Within GGA-PBEsol, the (1 0 0) surface of SrPtAuSn2 (#129) (9.4 Å film) is found to have a surface formation energy of 0.82 J/m^2.

Within LDA, a Co atom occupying a Ni lattice site (CoNi) in ZrNi4In (#216) (1 in 16) is found to have a density of states N(E) averaged over approximately EF ± 0.4 eV of 0.862 states/eV per atom.

BaTaSe3 (P63/mmc) was studied in r²SCAN, where its density of states N(E) averaged over approximately EF ± 0.4 eV equals 0.332 states/eV per atom.

Within GGA-PBEsol, Zn substituting for Pd in Pd2AuCu3 (P4/mmm) (1 in 8) is found to have a substitutional energy of -0.21 eV.

Within GGA-PBEsol, a neutral Rh-on-Cu antisite defect (RhCu) (next to 12 Cu) in RhCu7 (#225) (32-atom cell) is found to have a density of states N(E) averaged over approximately EF ± 0.4 eV of 0.633 states/eV per atom.

Within r²SCAN, a neutral Sn vacancy in RhPtPdSn (Pmmm) (32-atom cell, from the pure elements) is found to have an E_f of 3.51 eV.

Within r²SCAN+D3(BJ)-ATM, a neutral S interstitial in SrAg2SnS3Se (P1) (32-atom cell, from the pure elements) is found to have an E_f of 0.90 eV.

Within r²SCAN+rVV10, the (0 1 0) surface of CuPS (#62) (3.5 Å film) is found to have an E_vac − E_VBM of 5.35 eV.

Within r²SCAN+rVV10, Sb substituting for Fe in BaLa2FeS5 (I4/mcm) (1 in 4) is found to have a total spin magnetic moment of the cell of 11 μ_B and a max. atomic spin moment ms of 3.258 μ_B.

A neutral W vacancy (VW) (15-fold site) in W3RhB3 (#63) (42-atom cell, from the pure elements) was studied in r²SCAN, where its E_f equals 2.56 eV.

Within HSEsol+SOC, CaCu2O3 (#59) is found to have a density of states N(E) averaged over approximately EF ± 0.4 eV of 0.200 states/eV per atom.

Within AM05, In2Ga6N7Sb (#6) is found to have a density of states N(E) averaged over approximately EF ± 0.4 eV of 0.101 states/eV per atom.

Within GGA-PBEsol, S substituting for F (next to 2 Ni and 1 Zn) in SrNi2ZnF8 (Cmmm) (1 in 32) is found to have a total spin magnetic moment of the cell of 17 μ_B and a max. atomic spin moment ms of 1.682 μ_B.

Within r²SCAN, Zr6RuSe2 (P-62m) is found to have an elastic modulus C33 of 188.3 GPa, an elastic modulus C44 of 74.05 GPa, a ν_VRH of 0.293, a longitudinal wave speed cL in a polycrystal of 5.268 km/s, a polycrystalline transverse sound velocity of 2.853 km/s and a θD from elastic constants of 349.6 K.

HfNb2WN4 (#187) was studied in SOGGA11, where its density of states N(E) averaged over approximately EF ± 0.4 eV equals 0.354 states/eV per atom.

Sc6SiSe3S2 (C2/m) was studied in PET-OMAD-S (machine-learned potential), where its lowest zone-centre optic mode frequency (negative when imaginary) equals 116.3 cm^-1.

Within HSE, the (11-20) surface of BaIr (#166) (6.5 Å film) (remark: doubtful: it includes the strain energy of another functional's geometry) is found to have a surface formation energy of 0.67 J/m^2.

TiRuP (#189) was studied in LDA (remark: doubtful: it includes the strain energy of another functional's geometry), where its E_form equals -1.09 eV atom⁻¹.

The (0 0 1) surface of PdNi2Sn4 (#12) (10.1 Å film) was studied in GGA-PBEsol, where its WF equals 4.36 eV.

Within HSE06+D3(BJ), a Te atom occupying a Se lattice site (TeSe) (site 3 of 4) in TaMo3S4Se4 (#1) (1 in 8) is found to have a density of states N(E) averaged over approximately EF ± 0.4 eV of 0.199 states/eV per atom.

A Zr atom occupying a vanadium lattice site (Zr_V) in Nb2VMo (#216) (1 in 8) was studied in vdW-DF3-opt2, where its density of states N(E) averaged over approximately EF ± 0.4 eV equals 1.213 states/eV per atom.

Pb4Sn4S4TeSe3 (#8) was studied in r²SCAN (remark: doubtful: the cells may differ in a second way, such as a distortion that only some of them made, so their differences needn't come from the stated change), where its volume per atom equals 28.1 Å³/atom.

Within HSE, Er replacing Sn in Ti₂Sn (#194) (25% Er doping) (remark: doubtful: the cells may be in different spin or electronic states, so their differences needn't come from the stated change) is found to have a density of states N(E) averaged over approximately EF ± 0.4 eV of 0.451 states/eV per atom.

Within PBEsol+DMFT, a Cu atom occupying a Ni lattice site (CuNi) in CaNi2O5 (#59) (1 in 8) is found to have a largest persistent d-electron local moment in the paramagnet of 1.020 μ_B and a largest instantaneous d-electron local moment of 1.457 μ_B.